Relaxed structures from a DFT study of As on Ga's site at the P core of the 90° Shockley partial in GaP (F-43m)

They can include metastable forms and reference structures, such as a clean host or a free molecule. Learned potentials proposed many of the starting structures, and made any amorphous part.

The defect in the dipole's cell (AsGa287P288, charge +2), relaxed in r2SCAN:
576
Lattice="18.8726 -18.9398 0.0166 21.1277 18.9398 -0.0294 0 0 15.4207" pbc="T T T"
P 19.649 -16.177 0.023
Ga 21.85 -15.374 0.025
P 15.072 -13.017 0.015
P 21.75 -13.015 0.014
Ga 17.305 -12.225 0.017
P 10.561 -9.879 0.028
P 17.276 -9.859 0.01
Ga 19.506 -9.073 0.006
Ga 28.359 -5.974 0.008
Ga 8.273 -5.888 0.021
P 34.81 -3.617 0.005
P 8.193 -3.517 0.022
Ga 3.66 -2.758 0.028
P 36.685 -0.417 -0.009
Ga 1.054 0.4 0.039
P 7.341 2.789 -0.003
Ga 36.293 3.562 -0.011
P 16.064 5.949 -0.004
P 22.682 5.925 -0.01
P 29.431 5.853 0.028
Ga 18.277 6.725 -0.01
Ga 24.925 6.703 -0.004
Ga 31.682 6.662 0.011
P 18.293 9.077 -0.004
P 24.959 9.07 -0.003
Ga 13.879 9.826 0.017
Ga 20.505 9.871 -0.008
Ga 27.196 9.859 0.011
P 20.465 12.232 -0.007
P 27.172 12.232 -0.001
Ga 16.038 12.976 -0.006
Ga 22.681 13.02 -0.006
P 22.571 15.383 -0.009
Ga 18.105 16.16 -0.007
P 3.311 -0.402 0.091
Ga 7.639 0.422 0.078
Ga 29.408 3.463 0.063
P 13.848 12.167 0.056
Ga 30.613 -2.915 0.18
Ga 13.481 0.608 0.156
P 31.177 -0.645 0.633
Ga 11.043 0.62 1.449
P 33.104 -0.482 1.719
P 11.766 -3.456 1.803
Ga 23.405 0.406 1.842
P 10.543 2.875 1.844
P 16.331 -16.145 1.94
P 18.436 -13.008 1.943
P 25.043 -12.975 1.918
Ga 13.91 -12.264 1.94
Ga 20.651 -12.22 1.94
P 13.908 -9.877 1.937
P 20.614 -9.861 1.932
P 27.217 -9.851 1.911
Ga 16.154 -9.079 1.939
Ga 22.825 -9.067 1.929
Ga 29.437 -9.128 1.921
P 29.428 -6.8 1.923
P 16.195 -6.704 1.938
P 22.851 -6.71 1.923
P 9.449 -6.648 1.944
Ga 18.442 -5.92 1.929
Ga 25.066 -5.938 1.918
Ga 11.706 -5.849 1.881
P 18.567 -3.553 1.928
P 25.151 -3.578 1.91
Ga 20.816 -2.75 1.913
Ga 27.364 -2.83 1.918
Ga 33.686 -2.769 1.894
Ga 14.101 -2.736 1.896
P 27.66 -0.472 1.85
P 21.136 -0.396 1.891
Ga 16.806 0.413 1.914
Ga 37.754 0.448 1.885
P 4.082 2.764 1.932
P 17.031 2.767 1.915
P 23.692 2.759 1.898
Ga 32.803 3.355 1.877
Ga 25.975 3.519 1.904
Ga 6.241 3.623 1.903
Ga 19.257 3.565 1.913
Ga 12.717 3.692 1.916
P 32.801 5.79 1.934
P 19.357 5.923 1.917
P 26.053 5.893 1.917
P 12.763 6.011 1.921
Ga 14.982 6.73 1.926
Ga 21.581 6.72 1.918
Ga 8.363 6.757 1.873
P 14.985 9.069 1.94
P 21.614 9.083 1.921
P 28.334 9.057 1.938
Ga 17.189 9.856 1.923
Ga 23.843 9.872 1.923
P 17.149 12.208 1.92
P 23.817 12.238 1.921
Ga 19.347 13.008 1.922
Ga 26.046 13.04 1.928
P 19.236 15.371 1.914
Ga 21.43 16.171 1.918
P 21.111 18.536 1.941
Ga 18.557 -15.365 1.951
Ga 9.44 -9.047 1.955
Ga 31.623 -6.038 2.022
P 4.836 -3.532 1.958
Ga 7.067 -2.693 1.985
P 14.575 -0.397 1.961
Ga 4.47 0.412 1.99
P 30.468 2.624 2.037
Ga 28.31 6.665 1.957
P 31.574 -3.708 2.135
P 6.769 -0.331 2.11
Ga 29.836 0.326 2.289
P 11.345 -0.378 3.582
Ga 26.585 0.382 3.735
Ga 26.115 -9.103 3.843
P 26.115 -6.766 3.846
P 12.815 -6.649 3.838
Ga 28.335 -6.082 3.849
Ga 21.771 -5.914 3.849
P 28.326 -3.764 3.835
P 21.885 -3.553 3.841
P 34.82 -3.585 3.807
Ga 24.111 -2.766 3.834
Ga 10.737 -2.686 3.779
P 24.376 -0.408 3.81
Ga 20.068 0.409 3.838
P 13.749 2.78 3.817
P 20.337 2.764 3.837
P 34.079 2.778 3.831
Ga 15.96 3.565 3.841
Ga 22.586 3.56 3.829
Ga 36.353 3.615 3.839
Ga 9.457 3.693 3.798
P 22.692 5.925 3.839
P 9.466 6.02 3.797
Ga 18.262 6.708 3.845
Ga 24.936 6.711 3.842
Ga 11.671 6.767 3.844
P 11.667 9.095 3.848
P 18.286 9.064 3.847
P 24.976 9.086 3.846
Ga 20.499 9.861 3.848
P 20.462 12.222 3.848
Ga 16.046 12.989 3.841
Ga 22.678 13.009 3.847
P 22.568 15.37 3.841
P 19.667 -16.171 3.879
Ga 21.868 -15.372 3.879
P 15.088 -12.984 3.87
P 21.753 -13.017 3.869
Ga 17.327 -12.213 3.87
Ga 23.951 -12.219 3.86
P 10.56 -9.882 3.875
P 17.286 -9.854 3.864
P 23.91 -9.87 3.855
Ga 19.515 -9.07 3.86
Ga 12.793 -9.045 3.859
P 19.547 -6.709 3.854
Ga 15.079 -5.89 3.861
Ga 8.337 -5.794 3.877
P 15.175 -3.513 3.863
P 8.356 -3.374 3.883
Ga 3.65 -2.766 3.876
Ga 17.467 -2.75 3.85
P 3.346 -0.402 3.885
P 17.798 -0.396 3.875
P 36.767 -0.408 3.857
Ga 1.111 0.412 3.863
Ga 13.536 0.418 3.887
P 27.069 2.71 3.857
P 7.28 2.89 3.852
P 29.426 5.848 3.91
P 16.048 5.918 3.85
Ga 31.68 6.658 3.852
Ga 13.888 9.821 3.874
Ga 27.218 9.891 3.857
P 13.869 12.156 3.908
P 27.221 12.283 3.851
Ga 18.125 16.128 3.853
Ga 29.398 3.458 3.958
Ga 30.446 -2.917 4.064
Ga 7.728 0.588 4.112
P 29.879 -0.608 4.6
As 35.009 0.882 4.827
Ga 9.954 0.613 5.164
P 27.807 -0.604 5.49
Ga 27.342 -2.909 5.744
P 33.408 -0.502 5.722
Ga 23.363 0.419 5.749
P 10.521 2.846 5.686
Ga 12.71 3.614 5.729
Ga 8.369 6.753 5.742
P 16.361 -16.168 5.8
Ga 18.568 -15.358 5.811
P 18.439 -13.003 5.802
P 25.044 -12.972 5.801
Ga 13.956 -12.212 5.806
Ga 20.654 -12.219 5.798
P 20.613 -9.861 5.79
P 13.929 -9.842 5.787
P 27.223 -9.847 5.773
Ga 16.171 -9.063 5.79
Ga 22.824 -9.069 5.781
Ga 29.438 -9.105 5.795
Ga 9.439 -9.049 5.802
P 29.433 -6.77 5.798
P 16.206 -6.696 5.779
P 22.846 -6.716 5.778
P 9.45 -6.649 5.802
Ga 25.062 -5.955 5.774
Ga 31.64 -6.031 5.85
Ga 18.45 -5.916 5.779
Ga 11.705 -5.846 5.783
P 4.813 -3.557 5.798
P 18.572 -3.553 5.77
P 25.131 -3.603 5.769
P 11.76 -3.448 5.782
Ga 33.765 -2.881 5.754
Ga 20.819 -2.752 5.769
Ga 7.03 -2.712 5.797
Ga 14.078 -2.714 5.815
P 21.127 -0.397 5.767
Ga 16.709 0.412 5.811
Ga 37.903 0.411 5.787
P 4.075 2.77 5.801
P 17.019 2.761 5.771
P 23.672 2.769 5.765
Ga 6.244 3.624 5.799
Ga 19.253 3.557 5.765
Ga 25.942 3.551 5.759
Ga 32.939 3.561 5.828
P 19.355 5.918 5.77
P 26.041 5.915 5.777
P 32.849 5.92 5.789
P 12.754 5.956 5.756
Ga 14.967 6.713 5.777
Ga 21.582 6.712 5.768
Ga 28.296 6.69 5.812
P 14.982 9.057 5.797
P 21.612 9.074 5.774
P 28.329 9.073 5.792
Ga 17.187 9.849 5.771
Ga 23.841 9.86 5.775
P 17.153 12.204 5.766
P 23.809 12.225 5.774
Ga 19.355 13.004 5.778
Ga 26.036 13.021 5.775
P 19.253 15.369 5.779
Ga 21.459 16.161 5.778
P 21.24 18.528 5.792
P 31.61 -3.685 5.923
P 6.534 -0.387 5.892
P 14.408 -0.353 5.906
Ga 4.328 0.408 5.853
P 30.694 2.724 5.906
Ga 31.262 0.438 6.192
P 9.898 -0.369 7.395
Ga 10.426 -2.697 7.632
P 24.528 -0.404 7.611
Ga 26.838 0.389 7.554
Ga 9.487 3.655 7.623
P 19.665 -16.173 7.745
Ga 21.861 -15.369 7.743
P 15.079 -13.028 7.729
P 21.757 -13.009 7.727
Ga 17.31 -12.225 7.73
Ga 23.948 -12.18 7.717
P 10.558 -9.864 7.736
P 17.278 -9.858 7.721
P 23.924 -9.833 7.711
Ga 12.801 -9.062 7.717
Ga 19.508 -9.071 7.717
Ga 26.137 -9.061 7.699
P 12.84 -6.682 7.694
P 19.543 -6.706 7.711
P 26.158 -6.71 7.703
Ga 28.376 -5.958 7.719
Ga 8.272 -5.887 7.731
Ga 15.098 -5.915 7.711
Ga 21.771 -5.913 7.706
P 28.439 -3.592 7.708
P 34.844 -3.636 7.702
P 8.192 -3.516 7.733
P 15.221 -3.549 7.704
P 21.89 -3.547 7.698
Ga 3.671 -2.762 7.742
Ga 17.492 -2.763 7.703
Ga 24.121 -2.752 7.689
P 17.822 -0.41 7.697
P 36.76 -0.418 7.682
Ga 34.507 0.31 7.674
Ga 20.058 0.411 7.684
P 27.106 2.734 7.659
P 34.09 2.683 7.725
P 7.339 2.789 7.709
P 20.33 2.764 7.695
P 13.774 2.907 7.695
Ga 36.323 3.543 7.705
Ga 16.001 3.609 7.697
Ga 22.576 3.568 7.692
P 16.064 5.95 7.704
P 22.681 5.926 7.701
P 29.429 5.863 7.738
P 9.465 5.987 7.662
Ga 11.674 6.73 7.684
Ga 18.276 6.728 7.698
Ga 24.924 6.705 7.707
Ga 31.676 6.684 7.72
P 11.672 9.062 7.692
P 18.292 9.081 7.702
P 24.958 9.072 7.708
Ga 13.881 9.825 7.726
Ga 20.507 9.867 7.703
Ga 27.195 9.86 7.72
P 20.47 12.227 7.706
P 27.172 12.234 7.71
Ga 16.055 12.953 7.699
Ga 22.688 13.012 7.707
P 22.584 15.372 7.71
Ga 18.141 16.156 7.708
P 3.352 -0.403 7.814
Ga 1.116 0.409 7.784
Ga 7.637 0.422 7.791
Ga 29.412 3.476 7.788
P 13.855 12.169 7.764
Ga 30.661 -2.895 7.914
Ga 13.48 0.608 7.865
P 31.261 -0.601 8.434
Ga 11.039 0.62 9.161
P 33.287 -0.62 9.431
P 11.765 -3.453 9.514
P 27.683 -0.462 9.548
P 25.044 -12.975 9.631
P 13.911 -9.876 9.647
P 20.613 -9.862 9.643
P 27.217 -9.852 9.622
Ga 22.825 -9.066 9.64
Ga 29.437 -9.134 9.631
P 29.427 -6.805 9.634
P 16.195 -6.703 9.648
P 22.853 -6.709 9.632
Ga 18.442 -5.92 9.64
Ga 25.07 -5.934 9.627
Ga 11.706 -5.846 9.592
P 18.566 -3.553 9.638
P 25.16 -3.573 9.617
Ga 33.743 -2.936 9.647
Ga 27.375 -2.823 9.627
Ga 14.1 -2.734 9.607
Ga 20.815 -2.75 9.623
P 21.135 -0.395 9.601
Ga 16.804 0.414 9.625
Ga 23.403 0.409 9.551
Ga 37.767 0.406 9.637
P 17.03 2.768 9.625
P 23.691 2.761 9.608
P 10.543 2.874 9.553
Ga 32.84 3.426 9.638
Ga 25.975 3.522 9.616
Ga 6.242 3.622 9.617
Ga 19.255 3.567 9.622
Ga 12.717 3.692 9.626
P 32.794 5.831 9.634
P 19.356 5.926 9.627
P 26.052 5.895 9.628
P 12.763 6.01 9.63
Ga 14.982 6.728 9.635
Ga 21.581 6.721 9.629
Ga 8.363 6.755 9.585
P 14.987 9.065 9.649
P 21.614 9.082 9.633
P 28.333 9.061 9.649
Ga 17.191 9.852 9.635
Ga 23.842 9.871 9.636
P 17.152 12.203 9.637
P 23.817 12.237 9.638
Ga 19.351 13.004 9.635
Ga 26.047 13.039 9.642
P 19.243 15.363 9.634
Ga 21.437 16.168 9.632
P 21.129 18.53 9.646
P 16.336 -16.176 9.66
Ga 18.552 -15.371 9.667
P 18.433 -13.014 9.656
Ga 13.916 -12.264 9.655
Ga 20.648 -12.222 9.652
Ga 16.155 -9.078 9.65
Ga 9.437 -9.041 9.667
P 9.448 -6.643 9.655
Ga 31.624 -6.063 9.736
P 4.838 -3.533 9.675
Ga 7.068 -2.694 9.7
P 14.573 -0.396 9.671
Ga 4.48 0.412 9.721
P 4.084 2.763 9.651
Ga 28.308 6.67 9.671
P 6.776 -0.332 9.829
P 30.486 2.651 9.759
P 31.579 -3.73 9.861
Ga 29.835 0.364 10.047
P 11.343 -0.378 11.293
Ga 26.589 0.381 11.437
P 12.815 -6.649 11.548
P 28.32 -3.773 11.541
P 21.883 -3.556 11.548
Ga 24.109 -2.767 11.54
Ga 10.736 -2.685 11.491
P 24.379 -0.409 11.514
P 36.596 -0.417 11.496
Ga 20.067 0.409 11.548
Ga 34.299 0.39 11.475
P 34.052 2.736 11.547
P 13.749 2.78 11.527
P 20.336 2.764 11.546
Ga 36.302 3.547 11.544
Ga 22.585 3.561 11.54
Ga 9.459 3.69 11.51
P 9.465 6.016 11.507
P 19.658 -16.178 11.595
Ga 21.859 -15.376 11.594
P 15.071 -13.029 11.579
P 21.748 -13.021 11.58
Ga 17.304 -12.233 11.579
Ga 23.946 -12.223 11.571
P 10.559 -9.876 11.586
P 17.278 -9.868 11.573
P 23.906 -9.874 11.566
Ga 19.507 -9.079 11.569
Ga 26.112 -9.107 11.554
Ga 12.793 -9.044 11.568
P 26.111 -6.77 11.555
P 19.544 -6.715 11.563
Ga 28.331 -6.092 11.56
Ga 15.079 -5.89 11.571
Ga 21.768 -5.918 11.558
Ga 8.337 -5.795 11.591
P 34.837 -3.624 11.588
P 15.174 -3.512 11.573
P 8.357 -3.375 11.597
Ga 3.644 -2.765 11.592
Ga 17.466 -2.749 11.561
P 3.329 -0.404 11.605
P 17.797 -0.395 11.585
Ga 1.083 0.402 11.59
Ga 13.535 0.418 11.599
P 27.068 2.711 11.566
P 7.283 2.887 11.564
Ga 15.96 3.565 11.552
P 16.047 5.918 11.561
P 22.691 5.926 11.551
P 29.423 5.854 11.621
Ga 18.262 6.708 11.556
Ga 24.936 6.711 11.554
Ga 31.677 6.667 11.569
Ga 11.67 6.762 11.555
P 11.665 9.088 11.558
P 18.285 9.064 11.561
P 24.976 9.086 11.559
Ga 13.887 9.807 11.585
Ga 20.498 9.862 11.561
Ga 27.217 9.892 11.571
P 13.869 12.138 11.621
P 20.46 12.222 11.564
P 27.221 12.282 11.565
Ga 16.049 12.963 11.572
Ga 22.674 13.012 11.562
P 22.561 15.373 11.562
Ga 18.12 16.167 11.55
Ga 29.398 3.465 11.68
Ga 30.439 -2.932 11.788
Ga 7.73 0.586 11.831
P 29.862 -0.622 12.296
Ga 9.955 0.613 12.88
P 27.796 -0.614 13.194
Ga 27.33 -2.921 13.449
P 33.409 -0.469 13.421
P 10.523 2.846 13.398
Ga 12.712 3.614 13.441
P 16.302 -16.18 13.508
Ga 18.528 -15.383 13.515
P 18.42 -13.023 13.51
P 25.041 -12.976 13.511
Ga 13.945 -12.224 13.504
Ga 20.638 -12.233 13.507
P 13.926 -9.85 13.493
P 20.604 -9.872 13.5
P 27.217 -9.854 13.483
Ga 9.441 -9.053 13.517
Ga 16.166 -9.069 13.498
Ga 22.815 -9.078 13.491
Ga 29.432 -9.114 13.505
P 29.424 -6.783 13.509
P 9.451 -6.652 13.515
P 16.204 -6.7 13.488
P 22.839 -6.723 13.487
Ga 25.054 -5.963 13.483
Ga 18.448 -5.919 13.488
Ga 11.706 -5.847 13.494
P 4.811 -3.557 13.51
P 18.572 -3.555 13.479
P 25.119 -3.61 13.475
P 11.761 -3.448 13.492
Ga 20.819 -2.754 13.477
Ga 33.721 -2.827 13.497
Ga 7.028 -2.712 13.509
Ga 14.079 -2.714 13.526
P 21.128 -0.399 13.474
Ga 16.709 0.412 13.522
Ga 23.366 0.417 13.456
Ga 37.703 0.397 13.453
P 4.073 2.767 13.511
P 17.019 2.761 13.482
P 23.671 2.767 13.474
Ga 25.94 3.547 13.469
Ga 32.914 3.533 13.508
Ga 6.242 3.621 13.51
Ga 19.253 3.557 13.476
P 19.355 5.918 13.482
P 26.042 5.912 13.488
P 32.841 5.9 13.494
P 12.754 5.954 13.468
Ga 8.366 6.748 13.452
Ga 14.967 6.71 13.489
Ga 21.581 6.712 13.48
Ga 28.297 6.69 13.526
P 14.981 9.052 13.511
P 21.612 9.074 13.486
P 28.329 9.073 13.504
Ga 17.186 9.844 13.49
Ga 23.84 9.861 13.487
P 17.15 12.195 13.496
P 23.807 12.226 13.487
Ga 19.343 13.014 13.488
Ga 26.034 13.021 13.487
P 19.229 15.377 13.486
Ga 21.426 16.178 13.486
P 21.109 18.54 13.477
Ga 31.631 -6.048 13.558
P 31.595 -3.715 13.633
P 6.527 -0.387 13.606
P 14.408 -0.353 13.616
Ga 4.319 0.405 13.566
P 30.677 2.694 13.61
Ga 31.248 0.387 13.886
P 9.899 -0.37 15.107
Ga 10.427 -2.698 15.343
P 24.525 -0.409 15.32
Ga 26.835 0.381 15.269
Ga 9.488 3.656 15.334
Ga 23.941 -12.187 15.426
P 23.916 -9.841 15.42
Ga 12.8 -9.067 15.424
Ga 26.129 -9.071 15.409
P 12.84 -6.686 15.403
P 19.541 -6.708 15.421
P 26.145 -6.723 15.413
Ga 15.098 -5.917 15.42
Ga 21.769 -5.916 15.416
P 15.222 -3.55 15.413
P 28.404 -3.618 15.414
P 21.887 -3.549 15.408
Ga 17.493 -2.764 15.412
Ga 24.118 -2.756 15.399
P 17.824 -0.411 15.407
Ga 34.433 0.319 15.381
Ga 20.061 0.409 15.394
P 27.101 2.727 15.369
P 34.079 2.692 15.403
P 20.331 2.763 15.405
P 13.775 2.907 15.407
Ga 16.002 3.609 15.409
Ga 22.576 3.566 15.402
P 9.465 5.986 15.372
Ga 11.674 6.73 15.395
P 11.67 9.061 15.404
